Calculated properties

formula	space group	case	method	remark	result
ordered GaTe0.5Se0.5	R-3m, no. 166	biaxial ε∥ = -1%, (11-20) plane	DFT-PBE	doubtful: the k-mesh, or the interpolation on it, may be too coarse	N(E) within ~0.2 eV of EF 0.392 states/eV per atom
AuCdPb8	C222	on the lattice of AuCdSn8	DFT-PBE	doubtful	N(E) within ~0.2 eV of EF 0.337 states/eV per atom
Hg2PBr	R3m	+3% biaxial strain in the (0001) plane, other dimensions held	PBE+D4	-	N(E) within ~0.2 eV of EF 0.112 states/eV per atom
BaSrHfTaO6	F-43m, no. 216	-	r2SCAN+rVV10	-	N(E) within ~0.2 eV of EF 0.207 states/eV per atom
AuBi2	Fm-3m, no. 225	-	PBE+D3(BJ)	-	N(E) within ~0.2 eV of EF 0.262 states/eV per atom; average Fermi velocity 12.91 10⁵ m/s
B2 PdAl	-	external pressure of 20 GPa	rSCAN	-	N(E) within ~0.2 eV of EF 0.281 states/eV per atom; average Fermi velocity 10.71 10⁵ m/s
Nb2MoN3	P-3m1, no. 164	-	DFT-PBEsol	-	N(E) within ~0.2 eV of EF 0.531 states/eV per atom
SrAlGe	P-6m2, no. 187	-	DFT-PBEsol	-	N(E) within ~0.2 eV of EF 0.408 states/eV per atom; average Fermi velocity 5.994 10⁵ m/s
ordered Zr0.5Ti0.5N	P4/mmm, no. 123	-	DFT-PBE	-	N(E) within ~0.2 eV of EF 0.406 states/eV per atom; average Fermi velocity 7.454 10⁵ m/s
A15 Mo3Ir	-	-	DFT-PBE	-	N(E) within ~0.2 eV of EF 1.173 states/eV per atom
CrTaS4	Cmmm, no. 65	-	DFT-PBE	-	N(E) within ~0.2 eV of EF 0.380 states/eV per atom; near-EF spin polarization 50.52 %; maximum site-projected spin moment 2.384 Bohr magnetons
tetragonal WSi2	-	(001) biaxial strain, ε∥ = -1.5%, ε⊥ = 0	DFT (r2SCAN)	-	N(E) within ~0.2 eV of EF 0.070 states/eV per atom
HfTaZr2Si4	Pmmm, no. 47	-	RPBE	-	N(E) within ~0.2 eV of EF 0.507 states/eV per atom
RuCo3Si4	R3, no. 146	biaxial ε∥ = +4.5%, (10-10) plane	DFT-PBEsol	-	N(E) within ~0.2 eV of EF 0.565 states/eV per atom; near-EF spin polarization -35.37 %; maximum site-projected spin moment 0.297 Bohr magnetons; average in-plane stress (tensile positive) 15.63 GPa
CoNiGeSi	P4mm	-1.5% biaxial strain in the (100) plane	RPBE	-	N(E) within ~0.2 eV of EF 0.504 states/eV per atom; average Fermi velocity 3.336 10⁵ m/s
Mg2HgZnO4	P4/mmm, no. 123	(100) biaxial strain, ε∥ = +1.5%, ε⊥ = 0	DFT (r2SCAN)	-	N(E) within ~0.2 eV of EF 0.085 states/eV per atom; E_strain 4.681 meV per atom; average in-plane stress (tensile positive) 4.604 GPa
BaCuO2	Cmmm	-	DFT-PBEsol	-	N(E) within ~0.2 eV of EF 0.359 states/eV per atom; energy relative to the Cmcm phase 89.34 meV per atom
LaBiRu2O6	R32, no. 155	external pressure of 7.5 GPa	DFT-PBEsol	doubtful	N(E) within ~0.2 eV of EF 0.533 states/eV per atom
ZrGe	Fm-3m, no. 225	-	DFT-PBE	-	N(E) within ~0.2 eV of EF 0.257 states/eV per atom; average Fermi velocity 4.577 10⁵ m/s; polycrystalline shear modulus in the Voigt-Reuss-Hill approximation 46.41 GPa; isotropic Young's modulus in the Voigt–Reuss–Hill (VRH) scheme 122.1 GPa; second-order elastic constant C11 260.0 GPa; second-order elastic constant C12 35.57 GPa
A15 V3Pb	-	-	MS2	-	N(E) within ~0.2 eV of EF 1.232 states/eV per atom
Ru3C	Cmcm, no. 63	external pressure of 6 GPa	DFT (LDA)	-	N(E) within ~0.2 eV of EF 0.927 states/eV per atom
ZrTaMo2Se8	-	isolated sheet	DFT-PBE	-	N(E) within ~0.2 eV of EF 0.654 states/eV per atom
Ni6BSi2	P-62m	-	WC	-	N(E) within ~0.2 eV of EF 0.442 states/eV per atom
Hf2NiCu	Amm2, no. 38	(001) biaxial strain, ε∥ = +1%, ε⊥ = 0	DFT-PBE	-	N(E) within ~0.2 eV of EF 0.985 states/eV per atom; average Fermi velocity 2.194 10⁵ m/s; E_strain 3.167 meV per atom; average in-plane stress (tensile positive) 2.891 GPa